compound	space group	system	theory	remark	ΔE_f [eV]
1T-HfS₂	No. 164	neutral interstitial Li (Liᵢ), biaxially strained by -1% in the (0001) plane, supercell of 27 atoms, hafnium-rich	MACE-MPA-0+D3(BJ) (machine-learned potential)	-	-2.09
ScPb2TaO6	Amm2	neutral O vacancy (next to 1 Ta), 30-atom cell, from the pure elements	DFT (PBE)	doubtful: it includes the strain energy of another functional's geometry	5.31
MnP-type PdGe	No. 62	neutral native Ge interstitial (Geᵢ), 32-atom host supercell, Ge-rich regime	PET-OMAD-S (machine-learned potential)	-	2.44
Sn3Ge6Si	Cm	neutral Sn vacancy (site 2 of 3), 30-atom cell, from the pure elements	PET-MAD-S 1.6 (machine-learned potential)	-	2.42
ordered GaSe₀.₈₇₅S₀.₁₂₅	No. 1	neutral Ga vacancy (V(Ga)) (site 3 of 8), pure-element reservoirs, 32-atom supercell	PBE+D3	doubtful: it includes the strain energy of another functional's geometry	2.28
ordered Ga₀.₆Al₀.₄As₀.₄Sb₀.₆	No. 8	neutral As vacancy (V(As)), pure-element reservoirs, 30-atom supercell	DFT (PBEsol)	-	2.81
TiNbRu₄Al₂	No. 166	neutral Ti-on-Nb antisite defect (Ti(Nb)), pure-element reservoirs, 32-atom supercell	rev-vdW-DF2	doubtful: it includes the strain energy of another functional's geometry	-0.44
ordered WS₀.₅Se₁.₅	No. 156	neutral Se vacancy (V(Se)) (site 2 of 3), pure-element reservoirs, 24-atom supercell	PBE+D3(BJ)	-	3.03
α-LiIO₃	-	neutral Li vacancy (V(Li)), pure-element reservoirs, 30-atom supercell	MS2	doubtful: it includes the strain energy of another functional's geometry	5.22
TaSiAs	P4/nmm	neutral Ta vacancy, 24-atom cell, from the pure elements	DFT (PBE)	-	3.12
ordered Hf₀.₅Zr₀.₅GeO₄	No. 82	neutral O vacancy (V(O)) (site 2 of 2), pure-element reservoirs, 24-atom supercell	DFT (PBE)	doubtful: it includes the strain energy of another functional's geometry	3.55
spinel Hf₃N₄	-	neutral interstitial H (Hᵢ), 28-atom host supercell, N-rich regime	DFT (PBEsol)	-	0.74
Si₂CGe	No. 115	neutral Si-on-Ge antisite defect (Si(Ge)), -1% biaxial strain in the (001) plane of the ordered structure, 32-atom supercell, referenced to the pure elements	r2SCAN+rVV10	doubtful: it includes the strain energy of another functional's geometry	-0.22
ordered Ge₀.₉₃₇₅Si₀.₀₆₂₅	No. 156	neutral Ge vacancy (V(Ge)) (site 6 of 15), 48-atom host supercell, Si-rich regime	DFT (PBE)	-	2.43
ordered In₀.₅Al₀.₅P₀.₅As₀.₅	No. 6	neutral native Al interstitial (Alᵢ), pure-element reservoirs, 24-atom supercell	r2SCAN meta-GGA	doubtful	3.64
ordered LiTa₀.₅Nb₀.₅O₃	No. 146	neutral Nb vacancy (V(Nb)), pure-element reservoirs, 40-atom supercell	DFT-LDA	doubtful: it includes the strain energy of another functional's geometry	17.30
Al₂InN₃	No. 36	neutral Al-on-In antisite defect (Al(In)), pure-element reservoirs, 48-atom supercell	DFT-LDA	doubtful: it includes the strain energy of another functional's geometry	-2.24
Al₄HfZrC₅	No. 160	neutral Al vacancy (V(Al)) (site 4 of 4), pure-element reservoirs, 33-atom supercell	WC	doubtful: it includes the strain energy of another functional's geometry	5.83
ordered RuCl₁.₅Br₁.₅	No. 38	neutral Br-on-Cl antisite defect (Br(Cl)) (site 1 of 2), pure-element reservoirs, 32-atom supercell	r2SCAN meta-GGA	doubtful: it includes the strain energy of another functional's geometry	0.29
YCu₂	No. 74	neutral Cu vacancy (V(Cu)), 24-atom host supercell, Y-rich regime	r2SCAN meta-GGA	doubtful: it includes the strain energy of another functional's geometry	0.57
LaCoSi	No. 129	neutral Si-on-Co antisite defect (Si(Co)), pure-element reservoirs, 24-atom supercell	MACE-MPA-0 (machine-learned potential)	-	0.89
GeC₃	No. 115	neutral C vacancy (V(C)) (next to 2 C), 32-atom host supercell, C-rich regime	PET-OMat-S (machine-learned potential)	-	-0.85
GaGe2SbTe5	P3m1	neutral Te vacancy (next to 6 Ge), 36-atom cell, from the pure elements	DFT (PBE)	doubtful: it includes the strain energy of another functional's geometry	1.18
HfZr₂S₆	No. 164	neutral S vacancy (V(S)) (next to 1 Hf, 3 S and 3 Zr), pure-element reservoirs, 36-atom supercell	DFT (PBE)	doubtful: it includes the strain energy of another functional's geometry	-0.47
ordered In₀.₅Ga₀.₂₅Al₀.₂₅N	No. 6	neutral interstitial H (Hᵢ), pure-element reservoirs, 32-atom supercell	DFT (PBEsol)	doubtful: it includes the strain energy of another functional's geometry	1.20
BiSb₃Te₆	-	neutral Sb-on-Te antisite defect (Sb(Te)) (site 5 of 6) in a sheet, pure-element reservoirs, 20-atom supercell	AM05	doubtful: it includes the strain energy of another functional's geometry	0.98
Ni₃S₄	No. 141	neutral Ni vacancy (V(Ni)) (4-fold site), 28-atom host supercell, Ni-rich regime	DFT-LDA	doubtful: it includes the strain energy of another functional's geometry	1.66
monoclinic WO₃	No. 14	neutral O vacancy (V(O)) (site 3 of 6), 32-atom host supercell, O-rich regime	DFT (PBEsol)	-	4.32
rock-salt CsCl	Fm-3m	neutral Cl interstitial, 32-atom cell, Cs-rich	DFT (PBEsol)	-	5.34
chalcopyrite ZnGeP₂	-	neutral Zn vacancy (V(Zn)), pure-element reservoirs, 32-atom supercell	DFT (PBEsol)	-	2.90
Hf₂Zr₂NbN₅	No. 160	neutral N vacancy (V(N)) (next to 3 Hf and 3 Nb), pure-element reservoirs, 40-atom supercell	MACE-MPA-0 (machine-learned potential)	-	2.07
YScInN₃	No. 44	neutral Sc-on-In antisite defect (Sc(In)), pure-element reservoirs, 30-atom supercell	DFT (PBEsol)	-	-4.38